Computed values

BaMgAl intermetallic (I4/mmm), ε_[110] = +2%, uniaxial | r²SCAN | volume 32 A^3/atom
zirconium palladium silicide Zr2PdSi2 (C2/m) | r2SCAN+SOC | volume 17 A^3/atom
MnRhPtIn intermetallic (F-43m) | HSE06 | magnetic moment 1.3 μB/atom
tantalum zirconium carbide Ta4Zr2C3 (P3m1) | r2SCAN+SOC | average DOS within approximately ±0.2 eV of the Fermi level 0.669 states/eV per atom